Simulation summary

Within HSE, C2H8N2S2Zn2 in Pbca is found to have a calculated E_gap of 4.50 eV.
Within r²SCAN, B4 Ta1 Ti1 in I-4m2, no. 119 is found to have a calculated E_gap of 0.00 eV.
Within HSE, Am1 Ce1 O6 Ra2 in Fm-3m, no. 225 is found to have a calculated E_gap of 2.65 eV.
Within r²SCAN, Ge1 Mg2 Rh3 in Cmmm, no. 65 is found to have a calculated E_gap of 0.00 eV.
Within r²SCAN, Ca1 F6 Ti1 in R-3, no. 148 is found to have a calculated E_gap of 5.50 eV.
Within HSE, Al1 Co4 Cu1 Se8 in F-43m, no. 216 is found to have a calculated E_gap of 1.10 eV.
Within r2SCAN+rVV10, As2 Mg1 S4 in C2/m, no. 12 is found to have a calculated E_gap of 0.65 eV.
CaSc2S3 in P-3m1 was studied in HSE, where its calculated E_gap equals 0.00 eV.
Within HSE, Cl2 Cs1 In1 in C2/m, no. 12 is found to have a calculated E_gap of 3.42 eV.
Cr1 Mo2 O8 Rb1 in P-3m1, no. 164 was studied in HSE, where its calculated E_gap equals 4.20 eV.
I1 K5 O2 Pd1 in P4/mmm, no. 123 was studied in r2SCAN+rVV10, where its calculated E_gap equals 0.67 eV.
K2NaCo(CN)6 in P21/c was studied in HSE, where its calculated E_gap equals 6.86 eV.
Br2 Cl4 Ir1 Tl2 in C2/m, no. 12 was studied in r2SCAN+rVV10, where its calculated E_gap equals 0.00 eV.
NiGeO3 in Pmma was studied in HSE, where its calculated E_gap equals 2.87 eV.
Within HSE, Nd5 O12 Tc2 in C2/m, no. 12 (remark: 4f levels left out) is found to have a calculated E_gap of 1.17 eV.
C24H18N6 in P-1, no. 2 was studied in r2SCAN+rVV10, where its calculated E_gap equals 0.20 eV.